Computed values

## lead hafnium selenide (PbHfSe3) (Pm-3m, No. 221)
HLE16 results
ne − no: 0.000